1. Ga₄AsSb₃ [#38]: optB86b-vdW V/N 27.8 Å³/atom
2. MgYSiGe₂ [#156]: WC V/N 21.0 Å³/atom
3. ScIn₂AlN₄ [#160], -1% (0001) biaxial strain: PBEsol V/N 11.0 Å³/atom
4. MgZn₄Se₃Te₂ [#8], -1% (001) biaxial strain: PET-MAD-S 1.6 (machine-learned potential) V/N 25.4 Å³/atom
5. TiTaNb₂Ge₂ [#99]: r²SCAN V/N 17.0 Å³/atom
6. Sr₂ScAuO₆ [#225]: HSE06 V/N 12.8 Å³/atom
7. MgCdZn₄Se₆ [#25]: PBEsol V/N 23.9 Å³/atom
8. Rb₃AgF₄ [#71]: vdW-DF3-opt2 V/N 20.5 Å³/atom